Simulation summary

A Co interstitial defect (Coᵢ) in zinc blende SiC was studied in HSE06 (remark: a lower state may be missing; this method missed its lab check on levels), where its zero phonon line (hole capture at charge 0) equals 1.52 eV, its relaxation energy (hole capture at charge 0) equals 0.42 eV, its mean phonon energy (hole capture at charge 0) equals 84 meV, its lower bound on the Huang Rhys factor (hole capture at charge 0) equals 5.0, its classical barrier to nonradiative capture (hole capture at charge 0) equals 0.73 eV and its emission peak if radiative (hole capture at charge 0) equals 1.10 eV.
Within transition-state theory on r2SCAN+rVV10 (no better than guessing on published processes), the initial uptake of tetrakis(dimethylamido)hafnium after the inhibitor butanal (100 Pa; a full layer wherever it stays) on adsorbate-free W(110) against model SiOCH (methylated a-SiO₂, 2.8 Si-bound CH₃ and 1.4 OH per square nanometre) (at 10 Pa precursor) (remark: this method missed its lab check on sticking probabilities; first steps on ideal surfaces, not a film's selectivity; one patch of a glass that a learned potential made; the slab may have a lower form; this approach missed its lab check on selectivity; uptake on SiOCH may be too high; uptake on W(110) may be too high) is found to have a log10 of the uptake rate on W(110) over that on SiOCH (150 °C) of -17.8, a log10 of the uptake rate on W(110) over that on SiOCH (250 °C) of -16.5 and a log10 of the uptake rate on W(110) over that on SiOCH (350 °C) of -15.5.